## Ca7Nb2O12 (R32), (10-10) surface
r2SCAN results
surface energy σ: 1.17 J/m^2